{"formula": "Mo9PtNiCu", "sg": "#99", "xc": "LDA", "calculated energy band gap [eV]": 0.0}
{"formula": "Cu3Au-type PtCu3", "case": "under 7.5 GPa pressure", "xc": "PBE", "remark": "doubtful", "mean density of states in a window of roughly ±0.2 eV centred on EF [states/eV per atom]": 0.450, "average Fermi velocity [10⁵ m/s]": 5.277}